PET-MAD-S 1.6 (machine-learned potential) gives hexagonal VNbCP (space group #187) (-2.4% biaxial strain in the (10-10) plane) a volume of 12.0 A^3/atom.